DFT results

r2SCAN+rVV10 gives the ligand transfer F* + B(CH3)3 → CH3* + BF(CH3)2, which hands CH3 to a top Si atom (originally bonded to 3 O and 1 F) on amorphous SiO2 film surface carrying 4.1 fluorine atoms per nm² (periodic surface cell, 1.45 nm² in area) (remark: one patch of a glass that a learned potential made; the surface is metastable, as it has a lower form) a difference in zero-point energy between the transition state and the adsorbed state (TS minus adsorbed) of 0.01 eV, a ZPVE correction to the saddle-point energy relative to isolated reactants of 0.06 eV, a ZPE correction to E_ads before reaction of 0.05 eV and a zero-point correction to ΔEr, non-interacting reactants to non-interacting products of 0.01 eV.